First-principles data

Crystal, Space group, Theory, Volume [Å^3/atom]
ordered Ba0.25Sr0.75O, Pm-3m, r²SCAN+rVV10, 18